compound; space group; system; functional; remark; highest Γ-point phonon frequency [cm^-1]
Co4PdFe; #25; -; LDA; without LO-TO splitting; 274
Nb5Te2; I4/mmm; -; HSE06+D3(BJ); without LO-TO splitting; 251
ScGaO3; #148; -; PBEsol; without LO-TO splitting; 653
ZnHgSSe; #156; (10-10)-plane biaxial strain: -3%; r²SCAN; without LO-TO splitting; 314
Ni2AgAl4; R3m; -; EAM (force field); "doubtful: it relaxed to a cell whose proportions differ from the given one's by over 8%; without LO-TO splitting"; 294
ZrSiC2; #25; -; PBEsol; without LO-TO splitting; 1104
WTaMoCo5; #8; -; r²SCAN; without LO-TO splitting; 277
C2H4N4; #14; P = 0.5 GPa; rVV10; without LO-TO splitting; 3222
CaSiN2 (calcium silicon nitride); #122; -; MACE-MPA-0 (machine-learned potential); without LO-TO splitting; 847
Ba2GaNbO6; #123; uniaxially strained by -0.8% along [100]; HSE06; without LO-TO splitting; 703
Pb2SnSiAs4; #82; -; PET-MAD-S 1.6 (machine-learned potential); without LO-TO splitting; 385
YFe2S6; #162; -; PBEsol; without LO-TO splitting; 366